Calculated properties

| compound | method | remark | electronic reaction energy [eV] | reaction free energy with each gas at 1 bar (200 °C) [eV] | reaction free energy with each gas at 1 bar (300 °C) [eV] | reaction free energy with each gas at 1 bar (400 °C) [eV] |
|---|---|---|---|---|---|---|
| the reaction IrCp(CO)2(g) + 5/2 NH3(g) → Ir(s) + 5/2 C2H4(g) + 2 CO(g) + 5/4 H2(g) + 5/4 N2(g) | optB88-vdW//rev-vdW-DF2 | this method missed its lab check, putting depositions too far uphill | 2.86 | -0.10 | -0.60 | -1.11 |
| reaction Cu(P(CH3)3)Cp(g) + 15/2 N2O(g) → Cu(s) + P(CH3)3(g) + 5 CO(g) + 15/2 N2(g) + 5/2 H2O(g) | optB88-vdW//rev-vdW-DF2 | this method missed its lab check, putting depositions too far uphill | -13.80 | -20.03 | -21.19 | -22.35 |
| the reaction RuCp2(g) + 17/7 Al(CH3)3(g) → RuAl(s) + 10/7 Al(CH3)2Cp(g) + CpH(g) + 1/2 H2(g) + 16/7 CH4(g) | optB88-vdW//rev-vdW-DF2 | this method missed its lab check, putting depositions too far uphill | -1.93 | -2.71 | -2.87 | -3.02 |
| the reaction Mo(C6H6)2(g) + 9 CH3OH(g) → Mo(s) + 9 CO(g) + 12 CH4(g) | rev-vdW-DF2 | this method missed its lab check, putting depositions too far uphill | 0.01 | -8.67 | -10.22 | -11.76 |